Simulation summary

Nb5SiAs2 (space group C2/c), neutral Nb-on-As antisite defect (NbAs), cell size N_atoms = 32
functional: MGGAC
DOS near E_F (about ±0.4 eV): 0.525 states/eV per atom

InGa5N5Sb (space group P3m1), neutral Ga vacancy (site 5 of 5), 36-atom cell
functional: LDA
DOS near E_F (about ±0.4 eV): 0.155 states/eV per atom

gray tin (Sn), W substitutional (WSn), 1 in every 32 substituted
functional: LDA
remark: doubtful: a missing or small moment may come from starting with too little spin, or none
DOS near E_F (about ±0.4 eV): 0.273 states/eV per atom

Sc4SbTe3 (space group Cmmm), neutral native Sc interstitial (Sc_i), cell size N_atoms = 32
functional: HSE12s
DOS near E_F (about ±0.4 eV): 0.542 states/eV per atom

NiAs-type NbS (space group P63/mmc), Cl-on-S substitution (ClS), 1 in every 18 substituted
functional: PBEsol
DOS near E_F (about ±0.4 eV): 0.622 states/eV per atom

Ti2Al (space group I4/mmm), neutral Al vacancy (VAl), cell size N_atoms = 27
functional: PBEsol
DOS near E_F (about ±0.4 eV): 0.918 states/eV per atom

La4Sn3 (space group I-43d)
functional: r²SCAN+SOC
remark: doubtful: the average over energy may be far from the value at the Fermi level itself, and can even change the other way
DOS near E_F (about ±0.4 eV): 0.484 states/eV per atom

NiAs-type ScTe, W-on-Sc substitution (WSc), dopant: W, 5.56%
functional: HSE06
DOS near E_F (about ±0.4 eV): 0.545 states/eV per atom

La3Rh2CuIn3 (space group P31m), neutral La-on-In antisite defect (LaIn), cell size N_atoms = 27
functional: HSE06
DOS near E_F (about ±0.4 eV): 0.507 states/eV per atom

Pd3Cu5 (space group Cmmm)
functional: r2SCAN
DOS near E_F (about ±0.4 eV): 0.454 states/eV per atom

Sc5GaTe4 (space group I4/m), neutral Sc vacancy (VSc) (next to 1 Ga and 5 Te), cell size N_atoms = 30
functional: r2SCAN
DOS near E_F (about ±0.4 eV): 0.394 states/eV per atom

NiBi2O6 (space group Pnnm), neutral native Ni interstitial (Ni_i), cell size N_atoms = 36
functional: r2SCAN
remark: doubtful
DOS near E_F (about ±0.4 eV): 0.215 states/eV per atom
spin polarization ratio near the Fermi energy: 5.60 %
total spin moment m_s of the cell: 3.679 Bohr magnetons
max. atomic spin moment m_s: 1.659 Bohr magnetons